DFT results

r²SCAN gives H interstitial defect in the vicinity of the orthorhombic Hf0.5Zr0.5O2(100)/a-SiO2 interface (d = 2.8 Å from interface 2 into a-SiO2, bonding: 1 O (q = +1), 1 Si + 1 Zr (q = -1)) (remark: one site in one model; its depth differs with its charge; the same calculation in HSE06 missed its lab check) a trap energy above the o-Hf0.5Zr0.5O2 valence band maximum, +1/-1 transition of 2.89 eV.